Computed values

## amorphous InGaZnO4 (cooled at 3 K/ps), Ga atom (bonded to 5 O at 1.91 to 2.14 Å), defect-free, quenched sample 3
r²SCAN results
remark: such values missed their lab check; a learned potential made the glass
⁷¹Ga C_Q: -20.1 MHz
electric field gradient asymmetry parameter: 0.33